DFT results

## Ti2Ag (space group I4/mmm), Ir substituting for Ti, 1 in 18
LDA results
mean density of states in a window of roughly ±0.4 eV centred on EF: 0.882 states/eV per atom

## Ra2SrPtO6 (space group No. 225), Cs_Ra defect, 1 in 8
HSE results
remark: doubtful: the cells may be in different spin or electronic states, so their differences needn't come from the stated change
mean density of states in a window of roughly ±0.4 eV centred on EF: 0.467 states/eV per atom

## Si4CGe3 (space group No. 25)
MVS results
mean density of states in a window of roughly ±0.4 eV centred on EF: 0.041 states/eV per atom

## Mg15Sc (space group No. 187), Zn_Mg defect (site 3 of 5), 1 in 45
r²SCAN results
mean density of states in a window of roughly ±0.4 eV centred on EF: 0.452 states/eV per atom

## Ge10Si5C (space group No. 1)
GGA-PBEsol results
remark: doubtful: it relaxed to a cell whose proportions differ from the given one's by over 8%
mean density of states in a window of roughly ±0.4 eV centred on EF: 0.070 states/eV per atom

## TaTi3C4 (space group No. 221), neutral V_Ta defect, 32-atom cell
r²SCAN results
mean density of states in a window of roughly ±0.4 eV centred on EF: 0.224 states/eV per atom

## ordered BaSbAs1.5P0.5 (space group No. 1)
GGA-PBEsol results
mean density of states in a window of roughly ±0.4 eV centred on EF: 0.178 states/eV per atom
energy of mixing ΔE_mix (reference states: BaSbAs2 and BaSbP2, both in space group C2/m): 6.376 meV/atom

## ordered AlAs0.5Sb0.5 (space group No. 166), Bi_Sb defect, 1 in 13
HISS results
mean density of states in a window of roughly ±0.4 eV centred on EF: 0.257 states/eV per atom